formula & symmetry & functional & remark & net magnetic moment μ [Bohr magnetons per atom] \\
\hline
Mn$_{3}$Cs$_{6}$Cl$_{14}$ & P3, trigonal & r2SCAN+U+rVV10 & the magnetic order is undecided & 0.57 \\
AuS2Br & C2221 & vdW-DF3-opt2 & - & 0.00 \\
NiSi$_{16}$N$_{31}$ & R3, rhombohedral & r²SCAN & the magnetic order is undecided & 0.02 \\
NbTi$_{2}$Si & Cmcm, orthorhombic & GGA-PBEsol & - & 0.00 \\
monoclinic Tm$_{2}$C$_{3}$N$_{6}$ & - & r²SCAN & 4f moments left out & 0.00 \\
MnHf$_{24}$Ge$_{15}$ & Imm2, orthorhombic & r²SCAN & - & 0.07 \\
SnCuTi & P6$_{3}$mc, hexagonal & r²SCAN & the magnetic order is undecided & 0.00 \\
In$_{2}$BaSe$_{4}$ & Fddd, orthorhombic & r2SCAN+rVV10 & - & 0.00 \\
RbNaCdO2 & I-4m2 & r2SCAN+rVV10 & - & 0.00 \\
CoNb$_{15}$B$_{16}$ & Cmm2, orthorhombic & r²SCAN & - & 0.00 \\
Ti$_{2}$Pb$_{3}$O$_{7}$ & Cmc2$_{1}$, orthorhombic & r2SCAN+rVV10 & - & 0.00 \\
Pb2HgO2I2 & C2/m & optB86b-vdW & - & 0.00 \\
CdMgGe$_{2}$As$_{4}$ & I-4, tetragonal & HSEsol & - & 0.00 \\
NbSn$_{8}$Pb$_{23}$Te$_{32}$ & Cm, monoclinic & r2SCAN+rVV10 & the magnetic order is undecided & 0.05 \\
CuIrGd & Pnma, orthorhombic & r²SCAN & the magnetic order is undecided & 2.37 \\
In2TeSe2 & R-3m & r²SCAN & - & 0.00 \\